First-principles data

revTPSS predicts that the neutral V_Ga defect in tetragonal Ca2AuGa [P4/mmm] (32-atom cell) has a N(E) within ~0.4 eV of EF of 0.585 states/eV per atom. r2SCAN+SOC predicts that TiPt8 [I4/mmm] has a N(E) within ~0.4 eV of EF of 0.816 states/eV per atom. r2SCAN gives a neutral Ca-on-Y antisite in Ca3YPt4 [I4/mmm] (32-atom cell) a N(E) within ~0.4 eV of EF of 0.261 states/eV per atom. HSE03 predicts that the Ni_Rh defect (4-fold site) in tetragonal Mg2Rh5AlB2 [P4/mbm] (5% Ni) (remark: doubtful: differences from other cells or methods may come from unequal k-meshes, smearings or other settings) has a N(E) within ~0.4 eV of EF of 0.225 states/eV per atom. SCAN+rVV10 predicts that CsCl-type ruthenium monosilicide [Pm-3m] has a N(E) within ~0.4 eV of EF of 0.121 states/eV per atom. PBEsol predicts that V3Pd6CuAg2 [Cmmm] has a N(E) within ~0.4 eV of EF of 0.858 states/eV per atom and an enthalpy of mixing ΔH_mix from the P4/mmm end members VPd2Ag and VPd2Cu of 11.26 meV/atom. v2-sregTM predicts that the neutral Ir_Rh defect in hexagonal Pu2Ir3Rh3B4 [P6/mmm] (24-atom cell) has a N(E) within ~0.4 eV of EF of 0.757 states/eV per atom, an electron spin polarization in an energy window around EF of 66.86 %, a net μ_spin per cell of 20.93 μB and a maximum site-projected spin moment of 5.245 μB. rev-vdW-DF2 predicts that the neutral V_Si defect in cubic BaCuSi [P213] (24-atom cell) has a N(E) within ~0.4 eV of EF of 0.513 states/eV per atom. TM predicts that orthorhombic ZrCoSi2 [Immm] has a N(E) within ~0.4 eV of EF of 0.375 states/eV per atom. r2SCAN+SOC predicts that tetragonal Mo4Cr [I4/m] has a N(E) within ~0.4 eV of EF of 0.651 states/eV per atom. HISS gives the neutral V_Se defect (site 1 of 5) in trigonal Sn3Ge2Se10 [P-3m1] (45-atom cell) a N(E) within ~0.4 eV of EF of 0.236 states/eV per atom. PBEsol gives orthorhombic TiRhSi [Pnma] a N(E) within ~0.4 eV of EF of 0.729 states/eV per atom.